compound  symmetry  system  functional  remark  result  observed
RhRbCs₃O₄  No. 8  -  MACE-MPA-0 (machine-learned potential)  -  transverse speed of sound in a polycrystal 1.344 km/s; elastic Debye temperature 153.4 K  -
CaY2AlO  P4/mmm  -  PBEsol  -  bulk modulus 80 GPa  -
2H-tungsten disulphide  No. 194  neutral interstitial Ar atom, 24-atom host supercell  B3LYP  -  calculated widest gap near the Fermi level 1.689 eV; calculated gap between filled and empty levels 1.689 eV  undoped WS2 (P63/mmc): band gap 1.4 eV (indirect, bulk)
RuCoGaSi  F-43m  neutral Co vacancy, 32-atom cell  PBEsol  -  density of states within about 0.4 eV of the Fermi level 0.394 states/eV per atom  -
Al₅BN₃As₃  No. 156  Se incorporated on the As sublattice (site 3 of 3), 1 out of 12  optB88-vdW  doubtful: it includes the strain energy of another functional's geometry  substitution energy -0.36 eV  -
TaCrGaC  P-6m2  neutral Ga-on-Cr antisite, 32-atom cell  r²SCAN+rVV10  doubtful  net spin moment of the cell 13.67 μB  -
CuKTe  -  film with its surfaces parallel to the (112̄0) planes, ca. 11 Å thick, in the ordered crystal's own setting, outermost K sites occupied by Na  HSE06  -  calculated smallest direct gap 2.234 eV  -
LaRh2Si2N  I4/mmm  P substituting for N, 1 in 5  SevenNet-l3i5 (machine-learned potential)  -  substitution energy 1.25 eV  -
InRh₂Pu₂  No. 127  (100)-oriented surface, d_slab = 11.1 Å  r2SCAN  -  work function 2.99 eV  -
Zn₅Hg₂MgS₈  No. 156  Ga incorporated on the Zn sublattice (site 4 of 5), 1 out of 15  r2SCAN  -  substitution energy 1.39 eV  -
zinc-blende AlAs  F-43m  (110) surface, 12.1 Å film  PBEsol+SOC  -  electron affinity 4.37 eV  AlAs (F-43m): electron affinity 3.5 eV (approximate value)
W₂Ta₃C₅  No. 71  (010)-oriented surface, d_slab = 8.8 Å  r2SCAN  -  surface energy 1.35 J/m2  -
Ga₂AlRu₁₂  No. 87  -  HSE06  doubtful: it includes the strain energy of another functional's geometry  formation energy -0.03 eV/atom  -
cubic AlPt₃  -  Sn incorporated on the Al sublattice, 1 out of 8  r²SCAN+SOC  doubtful: it includes the strain energy of another functional's geometry  substitution energy 1.40 eV  -
Ru₂Ge₃  No. 139  -  PBEsol  -  net magnetic moment 0.17 μB/atom  -
RhCo3  P4/mmm  -  r2SCAN  doubtful: it includes the strain energy of another functional's geometry  formation energy 0.02 eV/atom  -
NiRu₃Mo₂  No. 187  (112̄0)-oriented surface, d_slab = 8.2 Å  PBEsol  -  surface energy 2.87 J/m2  -
TaZr₂HfN₄  No. 156  neutral Hf monovacancy, 32-atom host supercell  r2SCAN  -  density of states within about 0.4 eV of the Fermi level 0.231 states/eV per atom  -
IrPt2Ni3Al6  P4mm  neutral Ir-on-Ni antisite (next to 8 Al), 48-atom cell  r2SCAN  -  density of states within about 0.4 eV of the Fermi level 0.360 states/eV per atom  -
In₂Rh₃Mg  No. 123  -  PET-MAD-S 1.6 (machine-learned potential)  -  elastic constant C44 82.04 GPa; Poisson's ratio (Hill average) 0.263; longitudinal speed of sound in a polycrystal 4.877 km/s; transverse speed of sound in a polycrystal 2.766 km/s; elastic Debye temperature 364.3 K  -
SnZnY₂  No. 11  (010)-oriented surface, d_slab = 8.4 Å  r2SCAN  -  work function 3.24 eV  -
Zn₂IrTa  No. 216  Cu incorporated on the Zn sublattice (next to 4 Ir and 4 Zn), 1 out of 16  r²SCAN+rVV10  -  calculated gap between filled and empty levels 0.000 eV  -
Ba3Au2Zn2P4  P-3m1  neutral Au vacancy, 33-atom cell, from the pure elements  r2SCAN  -  formation energy 0.83 eV  -
InAg₃Au  No. 160  (112̄0)-oriented surface, d_slab = 10.4 Å  r2SCAN  -  density of states within about 0.2 eV of the Fermi level 0.361 states/eV per atom  -